Simulation summary

When rhombohedral Al7Ag2Y2Sr [R-3m] is calculated with DFT-r2SCAN, the resistivity times mean free path along worst axis is 28.8 ×10⁻¹⁶ Ω m².

When orthorhombic PuNiCaS3 [Cmcm] is calculated with DFT-r2SCAN, the resistivity times mean free path along worst axis is 336 ×10⁻¹⁶ Ω m² and the spin polarisation of current is 100 %.

We ran DFT-r2SCAN on Ta5Mn4Rh [P4/mmm] and found that its resistivity times mean free path along worst axis is 37.7 ×10⁻¹⁶ Ω m² and its spin polarisation of current is -11 %.

We ran r2SCAN+rVV10 on hexagonal Ta3SnTe6 [P6_3/mcm] and found that its resistivity times mean free path along worst axis is 181 ×10⁻¹⁶ Ω m².